Simulation summary

- In4GaNAs4 [I-4], (100) surface, 9.1 Å film: DFT-LDA ionization energy 5.01 eV
- Hf2PSe(11-20) surface [R3m, rhombohedral], 3.6 Å thick film: DFT (PBEsol) calculated band gap 0.00 eV
- ordered KTa0.75Nb0.25O3 [R-3m, rhombohedral], Ca_{K} (site 1 of 2), site fraction 1/8: r²SCAN+rVV10+SOC substitution energy -1.64 eV
- Mo2Ti, slab cut parallel to the (110) plane, slab thickness of about 11 Å: SOGGA density of states within about 0.2 eV of the Fermi level 0.934 states/eV per atom
- CoRu5Sc6(001) surface [Immm, orthorhombic], 6.7 Å thick film: HISS work function 4.33 eV
- RhY2Si2 [C2/m, monoclinic]: HSE06 hybrid DFT density of states within about 0.4 eV of the Fermi level 0.476 states/eV per atom
- Si [Ia-3], Ir substituting for Si, 1 in 64: PET-OMat-S (machine-learned potential) substitution energy -0.24 eV
- In7Pd2Sc(100) surface [I4/mmm, tetragonal], 9.0 Å thick film: r²SCAN+SOC (remark: doubtful) density of states within about 0.2 eV of the Fermi level 0.574 states/eV per atom
- FeGa3Ba8Se4 [Cm, monoclinic]: r2SCAN meta-GGA formation energy -1.27 eV/atom
- ScYN2 [C2/m, monoclinic], V_{N}[0] (next to 1 Sc and 5 Y), 32-atom supercell, referenced to the pure elements: HSE06 hybrid DFT (remark: doubtful: it includes the strain energy of another functional's geometry) formation energy 3.55 eV
- ordered Hf0.5Zr0.5Mo2O8 [Pm, monoclinic]: r2SCAN meta-GGA density 3.822 g/cm³, mean distance to the nearest neighbour 1.784 Å, lattice constant a 7.314 Å, lattice constant b 5.891 Å, lattice constant c 9.170 Å, β of the conventional cell 90.04 °
- Pd4Pt4Fe(110) surface [I4/mmm, tetragonal], 11.6 Å thick film: EAM (force field) surface energy 1.76 J/m2